| compound | symmetry | case | method | remark | result |
|---|---|---|---|---|---|
| α-quartz SiO2 | P3221 | Cu on Si's site, charge -2, spin 1/2, about C2 symmetry, nucleus: Si with 4 O at 1.56 to 1.65 Å, 3.12 Å from the atom with the most spin, mean of 2 alike | HSE06 | the isotropic part lacks core polarization | smallest-magnitude principal value of the ²⁹Si hyperfine tensor -2.79 MHz; ²⁹Si hyperfine parameter A2 (principal values ordered by magnitude) -3.75 MHz; largest-magnitude principal value of the ²⁹Si hyperfine tensor -5.33 MHz |
| amorphous GeS2 | - | reaction Ge-S + HF → Ge-F + H-S of one molecule with one Ge-S bond, at one 2.25 Å bond picked for a low transition state, with the attacked Ge bonded to 4 S, and the leaving S to 2 Ge at an angle of 104° to the bond, in the product | r2SCAN+rVV10 | a learned potential made the glass; other bonds change too | Ge···S separation of the attacked centre and the leaving atom 3.78 angstrom; interatomic distance from the attacked Ge center to the F of the reacting molecule 1.79 angstrom; d(F_molecule–H_transferred) 1.62 angstrom; S···H distance (leaving atom to transferred atom) 1.37 angstrom |
| wurtzite AlN containing 20.8 at.% boron relative to total cations | - | relaxed lattice parameters and positions (zero stress), one Al38B10N48 SQS, no configurational averaging | r2SCAN+rVV10 | this method missed its lab check | thickness coupling coefficient kt² 2.4 % |
| c-Si | - | C substitutional, neutral point defects, number density 1·10²⁰ cm⁻³ | HSE06 (partly with r2SCAN force constants) + T-matrix and Boltzmann transport | the same calculation in r2SCAN missed its lab check | mean inverse phonon lifetime at 1 THz from defect-induced force-constant changes alone 0.014 ns⁻¹; mean inverse phonon lifetime at 1.5 THz from defect-induced force-constant changes alone 0.080 ns⁻¹; mean inverse phonon lifetime at 2 THz from defect-induced force-constant changes alone 0.31 ns⁻¹; mean inverse phonon lifetime at 3 THz from defect-induced force-constant changes alone 3.2 ns⁻¹; mean inverse phonon lifetime at 4 THz from defect-induced force-constant changes alone 27 ns⁻¹; mean inverse phonon lifetime at 6 THz from defect-induced force-constant changes alone 100 ns⁻¹ |